At the r²SCAN+rVV10 level, TbScO$_3$ in the hexagonal 4H structure (zero applied stress) (remark: not checked against measurements; the 4H hexagonal cell's phonons weren't tested) shows an E − E$_{perovskite}$ of 556.8 meV per formula unit.
At the DFT-LDA level, CaSnO$_3$ in the hexagonal 4H structure (zero applied stress) (remark: not checked against measurements; the 4H hexagonal cell's phonons weren't tested) shows an E − E$_{perovskite}$ of 474.4 meV per formula unit.
At the r²SCAN+rVV10 level, PbSnO$_3$ in the hexagonal 4H structure (zero applied stress) (remark: not checked against measurements; the 4H hexagonal cell's phonons weren't tested) shows an E − E$_{perovskite}$ of 360.8 meV per formula unit.
According to DFT-LDA, CdZrO$_3$ in the hexagonal 4H structure (zero applied stress) (remark: not checked against measurements; the 4H hexagonal cell's phonons weren't tested) has an E − E$_{perovskite}$ of 328.0 meV per formula unit.
At the r²SCAN+rVV10 level, YScO$_3$ in the hexagonal 4H structure (zero applied stress) (remark: not checked against measurements; the 4H hexagonal cell is probably only metastable; the 4H hexagonal cell's phonons weren't tested) shows an E − E$_{perovskite}$ of 498.0 meV per formula unit.
According to GGA-PBEsol, defect-pyrochlore-type SrTiO$_3$ (zero applied stress) (remark: not checked against measurements; the defect-pyrochlore cell's phonons weren't tested) has an E − E$_{perovskite}$ of 1903.7 meV per formula unit.
At the HSE06 on r²SCAN+rVV10 geometries level, ilmenite LaYO$_3$ (zero applied stress) (remark: not checked against measurements; the ilmenite-type cell's phonons weren't tested) shows an E − E$_{perovskite}$ of 167.4 meV per formula unit.
According to HSE06 on r²SCAN+rVV10 geometries, ilmenite CdHfO$_3$ (zero applied stress) (remark: not checked against measurements; the ilmenite-type cell's phonons weren't tested) has an E − E$_{perovskite}$ of 5.0 meV per formula unit.
At the DFT-LDA level, ilmenite-type LaInO3 (stress-free) (remark: not checked against measurements; the ilmenite-type cell's phonons weren't tested) shows an E − E$_{perovskite}$ of 540.7 meV per formula unit.
At the HSE06 on r²SCAN+rVV10 geometries level, BiScO$_3$ in the hexagonal 4H structure (zero applied stress) (remark: not checked against measurements; the 4H hexagonal cell's phonons weren't tested) shows an E − E$_{perovskite}$ of 289.8 meV per formula unit.
At the GGA-PBEsol level, ilmenite LaGaO$_3$ (zero applied stress) (remark: not checked against measurements; the ilmenite-type cell is probably only metastable; the ilmenite-type cell's phonons weren't tested) shows an E − E$_{perovskite}$ of 1022.4 meV per formula unit.
At the r²SCAN+rVV10 level, ilmenite BaZrO$_3$ (zero applied stress) (remark: not checked against measurements; the ilmenite-type cell's phonons weren't tested) shows an E − E$_{perovskite}$ of 708.7 meV per formula unit.